HSE06 predicts that cation-codoped polar orthorhombic Hf0.5Zr0.5O2 containing Ba (3.12% of cation sites) and Ta (6.25% of cation sites) (stress-free, one quasi-random Zr15Hf14Ta2BaO64 cell) (remark: not checked against measurements) has an a lattice parameter of 5.278 Å, a unit-cell edge b of 5.063 Å and a c of 5.093 Å.

r2SCAN predicts that wurtzite GaN with Ca on 18.8% of the cation sites and compensating vacancies on 6.25% of the N sites (stress-free, one quasi-random Ga39Ca9N45 cell) (remark: not checked against measurements) has an a lattice parameter of 3.287 Å and a c of 5.291 Å.